Simulation summary

* ZnSnSbBi(11-20) surface (#160), 6.8 Å thick: PBEsol computed band gap 0.00 eV
* Ga5Ba(10-10) surface (#191), 7.9 Å thick: BEEF-vdW (remark: doubtful: it includes the strain energy of another functional's geometry) surface energy 0.47 J/m2
* PdAuCuSn2 (P3m1), (11-20) surface, 8.8 Å film: r2SCAN density of states within about 0.2 eV of the Fermi level 0.363 states/eV per atom
* Bi3Mg4 (#220), Ag(Mg) center, x_Ag = 12.5%: BLYP density of states within about 0.4 eV of the Fermi level 0.521 states/eV per atom
* Cu5CoY6(0 0 1) surface (#71), 21.6 Å thick: HSE12 computed band gap 0.00 eV
* NiRb2Br5(1 0 0) surface (#107), 14.9 Å thick: HSE06 magnetic moment 0.12 μB/atom
* In2Au2Ca, (100)-cut slab, approximately 9 Å thick, indexed in the unit cell of the ordered structure: HSE06 work function 3.89 eV
* Zr4CO (#30), neutral V(Zr) center (next to 2 C and 1 O), calculated in a cell of 24 atoms: HISS density of states within about 0.4 eV of the Fermi level 0.450 states/eV per atom
* Sr3Al2Ge4 (C2/m): vdW-DF-cx (remark: doubtful: it includes the strain energy of another functional's geometry) formation energy -0.63 eV/atom
* scandium dioxide(0 1 0) surface (#12), 5.0 Å thick: r2SCAN+D3(BJ) electron affinity 1.66 eV
* AgSbSe(0 1 0) surface (#62), 6.4 Å thick: r2SCAN+rVV10+SOC (remark: doubtful: it includes the strain energy of another functional's geometry) surface energy 0.35 J/m2
* Ga3In3P2As4 (#156), Si(In) center (next to 4 P), substituted fraction x = 1/9: PBEsol (remark: doubtful) substitution energy 0.63 eV
* GaCd2LiSe4 (#121): r2SCAN shear modulus (Hill average) 16.96 GPa, Young's modulus (Hill average) 45.15 GPa, elastic constant C11 58.71 GPa, elastic constant C12 34.58 GPa, elastic constant C13 39.20 GPa, elastic constant C33 57.83 GPa
* Zn2Cd3S3Se2 (#44), neutral Li(i) center, 30 atoms per supercell, pure elements as reference: r2SCAN+rVV10+SOC (remark: doubtful: it includes the strain energy of another functional's geometry) formation energy 0.13 eV
* PbCd2SeTe2 (Cm), (010) surface, 6.8 Å film: PET-OMat-S+D3(BJ) (machine-learned potential) surface energy 0.33 J/m2
* ZnAg2Br4 (#111): GFN1-xTB (tight binding) elastic constant C33 22.10 GPa, elastic constant C44 7.15 GPa, highest zone-centre vibration of the computed cell 190.3 cm⁻¹, Poisson's ratio (Hill average) 0.353, longitudinal speed of sound in a polycrystal 2.129 km/s, transverse speed of sound in a polycrystal 1.015 km/s
* Al8Sc3La (#156): r2SCAN+D3(BJ)-ATM density of states within about 0.4 eV of the Fermi level 0.532 states/eV per atom
* GaZn7Ag4Mg4 (#71), mid pair: r2SCAN density of states within about 0.4 eV of the Fermi level 0.277 states/eV per atom
* Sc2HfB6 (P6/mmm), neutral B vacancy, 27-atom cell, from the pure elements: HSE06 (remark: doubtful: it includes the strain energy of another functional's geometry) formation energy 4.06 eV
* AlIn2N3 (#146), As(N) center (site 2 of 4), substituted fraction x = 1/24: r2SCAN lattice constant a 5.906 Å, lattice constant c 16.80 Å, mean distance from the doped site to its 4 nearest neighbours 2.405 Å, change in volume per atom 2.916 %
* Hg5Mn2(1 0 0) surface (#127), 4.9 Å thick: r2SCAN magnetic moment 1.29 μB/atom
* CuAgCr2Sn2Se8 (Imm2): r2SCAN density of states within about 0.4 eV of the Fermi level 0.181 states/eV per atom, spin polarisation near the Fermi level 15.43 %, largest spin moment on one atom 3.124 μB, energy of mixing from CuCrSnSe4 and AgCrSnSe4 in the Imma structure 6.456 meV/atom
* Cu3TiTa3 (#187): EAM (force field) transverse speed of sound in a polycrystal 1.534 km/s, elastic Debye temperature 208.4 K
* IrRu(10-10) surface (#164), 7.0 Å thick: r2SCAN work function 5.14 eV